According to HSE06, rock-salt SeSn (space group Fm-3m) (remark: doubtful: the k-points may have missed a band edge, or a crossing of bands) has a calculated widest DOS gap near the Fermi level E_F of 0.262 eV and a calculated highest occupied to lowest unoccupied eigenvalue gap of 0.262 eV. In experiments on SeSn (orthorhombic distorted rocksalt), the band gap is 0.9 eV.
At the LDA level, Ga_Ge in a sheet of GeSc2Te4 (1 in 4) shows a calculated widest DOS gap near the Fermi level E_F of 0.499 eV and a calculated highest occupied to lowest unoccupied eigenvalue gap of 0.000 eV.
According to HSE06, In_Ca in anhydrite (CaO4S) (1 in 8) has a calculated widest DOS gap near the Fermi level E_F of 3.587 eV, a calculated highest occupied to lowest unoccupied eigenvalue gap of 1.602 eV, a total spin magnetic moment of the cell of 1 μB and a largest local spin magnetic moment μ_spin of 0.297 μB.
According to PBEsol, a neutral Sb vacancy (site 3 of 3) in a sheet of ScSb3Se2Te4 (20-atom cell) (remark: doubtful: the cell, or its vacuum, may be too small for this result) has a calculated widest DOS gap near the Fermi level E_F of 0.801 eV and a calculated highest occupied to lowest unoccupied eigenvalue gap of 0.000 eV.
At the HSE06 level, a neutral As-on-Tl antisite in Sr2TlAsI2 (space group P-6m2) (under +0.75% of biaxial strain in the (0001) plane (on the ordered crystal's own axes), 24-atom cell) (remark: doubtful: the moment doesn't fit the electron count, so bands are partly filled on this k-mesh) shows a calculated widest DOS gap near the Fermi level E_F of 0.886 eV, a calculated highest occupied to lowest unoccupied eigenvalue gap of 0.000 eV, a total spin magnetic moment of the cell of 3 μB and a largest local spin magnetic moment μ_spin of 1.203 μB.
At the PBE level, OZn (space group F-43m) shows a calculated widest DOS gap near the Fermi level E_F of 0.674 eV and a calculated highest occupied to lowest unoccupied eigenvalue gap of 0.674 eV. Experimentally, OZn (F-43m) has a band gap of 3.27 eV (zinc blende).
According to PBEsol+D3, Cd_Al (site 5 of 6) in Al2AsP (space group Cm) (5.56% Cd) has a calculated widest DOS gap near the Fermi level E_F of 1.119 eV and a calculated highest occupied to lowest unoccupied eigenvalue gap of 0.000 eV.
At the PBEsol level, V_O⁰ (site 2 of 4) in O8Si3Sn (space group C2) (24-atom cell) shows a calculated widest DOS gap near the Fermi level E_F of 3.257 eV and a calculated highest occupied to lowest unoccupied eigenvalue gap of 3.257 eV.
According to PBE0, AlO4ScZn (space group R3m) has a calculated widest DOS gap near the Fermi level E_F of 5.944 eV and a calculated highest occupied to lowest unoccupied eigenvalue gap of 5.944 eV.
According to r2SCAN, Cl_Te in Pb3S2Te (space group P-3m1) (1 in 4) has a calculated widest DOS gap near the Fermi level E_F of 0.294 eV and a calculated highest occupied to lowest unoccupied eigenvalue gap of 0.000 eV.
According to r2SCAN, H_i⁰ in α-CaF2 (24-atom cell) has a calculated widest DOS gap near the Fermi level E_F of 4.005 eV and a calculated highest occupied to lowest unoccupied eigenvalue gap of 4.005 eV. Measurements on undoped CaF2 (Fm-3m) find a band gap of 11.8 eV (indirect).
According to HSE06+D3(BJ)-ATM, C substituting for N (site 2 of 6) in Ga4ScAlN6 (space group Cm) (1 in 18) (remark: doubtful) has a calculated widest DOS gap near the Fermi level E_F of 2.083 eV.
At the LDA level, V_Ta⁰ in O8ScSi2Ta (space group I-4m2) (48-atom cell) shows a calculated widest DOS gap near the Fermi level E_F of 3.030 eV and a calculated highest occupied to lowest unoccupied eigenvalue gap of 0.000 eV.
According to LDA, AlPS4 (space group I-4) has a calculated widest DOS gap near the Fermi level E_F of 2.253 eV and a calculated highest occupied to lowest unoccupied eigenvalue gap of 2.253 eV.
At the LDA level, As substituting for S in Ga4Se3S (space group P3m1) (1 in 4) shows a calculated widest DOS gap near the Fermi level E_F of 0.402 eV and a calculated highest occupied to lowest unoccupied eigenvalue gap of 0.000 eV.
According to HSE06, Si substituting for As (site 4 of 6) in GaAl5As6 (space group P3m1) (4.17% Si) has a calculated widest DOS gap near the Fermi level E_F of 1.607 eV and a calculated highest occupied to lowest unoccupied eigenvalue gap of 0.000 eV.